Computed values

According to ωB97M-V//ωB97X-D3(BJ), gaseous MnCp(CO)(N2) (name: carbonyl(cyclopentadienyl)(dinitrogen)manganese) (remark: spin-contaminated) has a Mn 3d share of the extra electron's orbital in the relaxed anion of 38 %, a N 2p share of the extra electron's orbital in the relaxed anion of 38 %, a C 2p share of the extra electron's orbital in the relaxed anion of 15 %, a O 2p share of the extra electron's orbital in the relaxed anion of 4 %, a share of the extra electron's orbital in the relaxed anion that lies outside the free atoms' occupied shells of 5 % and a root-mean-square radius of the extra electron's orbital in the relaxed anion of 1.9 Å.